Calculated properties

Task: estimate the r²SCAN result for orthorhombic Pd-Au-Cu compound Pd₅AuCu₈ in Amm2.
Answer: mean distance from Pd to its 13 nearest neighbours 2.751 Å